With hybrid DFT (HSE06), we obtain for Hf substituting for Ta in Ta (space group Im-3m) (1 in 32) a density of states within about 0.4 eV of the Fermi level of 1.091 states/eV per atom.

Calculations on the (010) surface of Mg2HgSe3 (space group Cc) (12.7 Å film) with hybrid DFT (HSE06) yield a computed band gap of 2.50 eV.

With DFT (r2SCAN), we obtain for Li₃NdBi₂ (space group #164) a magnetic moment of 0.55 μB/atom.

With r2SCAN+D3(BJ)-ATM, we obtain for the (001) surface of Ca2BiF (space group P21/c) (10.3 Å film) an ionization potential of 4.24 eV.